Calculated properties

crystal  symmetry  functional  result
Ba2LaRh  P4/nmm  r²SCAN  Ba 5d projected DOS at the Fermi level (states/eV per Ba atom) 0.69; La 5d projected DOS at the Fermi level (states/eV per La atom) 0.50; La 4f projected DOS at the Fermi level (states/eV per La atom) 0.051; Rh 4d projected DOS at the Fermi level (states/eV per Rh atom) 0.12
Nb4Rh3Ir  Pmmm  r²SCAN  Nb 4d projected DOS at the Fermi level (states/eV per Nb atom) 0.96; Rh 4d projected DOS at the Fermi level (states/eV per Rh atom) 0.43; Ir 5d projected DOS at the Fermi level (states/eV per Ir atom) 0.40
ScZnSn2  P4/mmm  r²SCAN  Sc 3d projected DOS at the Fermi level (states/eV per Sc atom) 0.65; Zn 3d projected DOS at the Fermi level (states/eV per Zn atom) 0.006; Sn 5s projected DOS at the Fermi level (states/eV per Sn atom) 0.076; Sn 5p projected DOS at the Fermi level (states/eV per Sn atom) 0.31
Sc3Ni2Au  P4/mmm  r²SCAN  Sc 3d projected DOS at the Fermi level (states/eV per Sc atom) 0.63; Ni 3d projected DOS at the Fermi level (states/eV per Ni atom) 0.49; Au 5d projected DOS at the Fermi level (states/eV per Au atom) 0.090
SrAg3Se3  R-3  r2SCAN+rVV10  Ag 4d projected DOS at the Fermi level (states/eV per Ag atom) 0.36; Sr 4d projected DOS at the Fermi level (states/eV per Sr atom) 0.17; Se 4p projected DOS at the Fermi level (states/eV per Se atom) 1.05
MgRhIr2B  P4/mmm  r²SCAN  Rh 4d projected DOS at the Fermi level (states/eV per Rh atom) 0.58; Ir 5d projected DOS at the Fermi level (states/eV per Ir atom) 0.57; B 2p projected DOS at the Fermi level (states/eV per B atom) 0.035
Sc3NiGa3  C2/m  r²SCAN  Sc 3d projected DOS at the Fermi level (states/eV per Sc atom) 0.67; Ni 3d projected DOS at the Fermi level (states/eV per Ni atom) 0.40; Ga 4s projected DOS at the Fermi level (states/eV per Ga atom) 0.013; Ga 4p projected DOS at the Fermi level (states/eV per Ga atom) 0.25
Ti3VW  P-1  r²SCAN  Ti 3d projected DOS at the Fermi level (states/eV per Ti atom) 0.95; V 3d projected DOS at the Fermi level (states/eV per V atom) 0.85; W 5d projected DOS at the Fermi level (states/eV per W atom) 0.46
La2PtAg  P2_1/m  r²SCAN  La 5d projected DOS at the Fermi level (states/eV per La atom) 1.17; La 4f projected DOS at the Fermi level (states/eV per La atom) 0.12; Pt 5d projected DOS at the Fermi level (states/eV per Pt atom) 0.13; Ag 4d projected DOS at the Fermi level (states/eV per Ag atom) 0.039
LaRh2Al2  P4/nmm  r²SCAN  La 5d projected DOS at the Fermi level (states/eV per La atom) 0.57; La 4f projected DOS at the Fermi level (states/eV per La atom) 0.066; Rh 4d projected DOS at the Fermi level (states/eV per Rh atom) 0.31; Al 3p projected DOS at the Fermi level (states/eV per Al atom) 0.38
Na8AuHg2  C2/m  r²SCAN  Au 5d projected DOS at the Fermi level (states/eV per Au atom) 0.022; Hg 5d projected DOS at the Fermi level (states/eV per Hg atom) 0.006
V6CrMn2  C2/m  r²SCAN  V 3d projected DOS at the Fermi level (states/eV per V atom) 0.99; Cr 3d projected DOS at the Fermi level (states/eV per Cr atom) 0.43; Mn 3d projected DOS at the Fermi level (states/eV per Mn atom) 0.39